1. gas-phase dissociative electron attachment e⁻ + MoCl(OEt) → Mo(OEt) + Cl⁻: r²SCAN-D4//ωB97X-D3(BJ) (remark: not checked against measurements) thermodynamic energy threshold E_thr at 0 K 0.75 eV
2. the gas-phase dissociative electron attachment e⁻ + SF4Br → SF4 + Br⁻: B2GP-PLYP-D3(BJ)//ωB97X-D3(BJ) (remark: not checked against measurements; a species has a lower, rearranged form; the neutral has a lower form) thermodynamic energy threshold E_thr at 0 K -4.01 eV
3. dissociative electron attachment to gas-phase ZrO(OH) forming OH⁻ and ZrO: CCSD(T)//ωB97X-D3(BJ) (remark: not checked against measurements; a ground state's spin is unsure) thermodynamic energy threshold E_thr at 0 K 3.33 eV
4. gas-phase ion-pair formation e⁻ + Ru(cod)(CO)3 → Ru(CO)3⁻ + cod⁺ + e⁻, cod: 1,5-cyclooctadiene: PBE0-D3(BJ)//ωB97X-D3(BJ) (remark: not checked against measurements) thermodynamic energy threshold E_thr at 0 K 9.02 eV
5. the gas-phase dissociative ionization e⁻ + SiH(NEt2) → SiH⁺ + NEt2 + 2 e⁻: B2GP-PLYP-D3(BJ)//ωB97X-D3(BJ) (remark: not checked against measurements) thermodynamic energy threshold E_thr at 0 K 11.90 eV
6. gas-phase dissociative ionization e⁻ + WF6(PMe3) → WF5(PMe3) + F⁺ + 2 e⁻: ωB97M-V//ωB97X-D3(BJ) (remark: not checked against measurements) thermodynamic energy threshold E_thr at 0 K 21.32 eV
7. the gas-phase ion-pair formation e⁻ + SiCpF2 → SiF2⁻ + Cp⁺ + e⁻: PBE0-D3(BJ)//ωB97X-D3(BJ) (remark: not checked against measurements) thermodynamic energy threshold E_thr at 0 K 8.96 eV
8. gas-phase dissociative ionization e⁻ + Ga(SiMe3)Cl2 → Ga(SiMe3)Cl + Cl⁺ + 2 e⁻: r²SCAN-D4//ωB97X-D3(BJ) (remark: not checked against measurements) thermodynamic energy threshold E_thr at 0 K 17.33 eV
9. gas-phase reaction e + BH3(NH3) → BH2(NH3) + H⁺ + 2e: ωB97M-V//ωB97X-D3(BJ) (remark: not checked against measurements) thermodynamic energy threshold E_thr at 0 K 17.82 eV
10. gas-phase dissociative electron attachment e⁻ + Hthd → (CH3)2CC(OH)CHC(O)C(CH3)3⁻ + CH3, parent molecule: 2,2,6,6-tetramethyl-3,5-heptanedione (enol): B2GP-PLYP-D3(BJ)//ωB97X-D3(BJ) (remark: not checked against measurements) thermodynamic energy threshold E_thr at 0 K 1.19 eV
11. reaction AlOCl2(g) + e⁻ → AlCl2⁻(g) + O(g): CCSD(T)//ωB97X-D3(BJ) (remark: not checked against measurements) thermodynamic energy threshold E_thr at 0 K 2.21 eV
12. the gas-phase dissociative electron attachment e⁻ + SiMe(OMe) → SiMe + OCH3⁻: PBE0-D3(BJ)//ωB97X-D3(BJ) (remark: not checked against measurements) thermodynamic energy threshold E_thr at 0 K 3.10 eV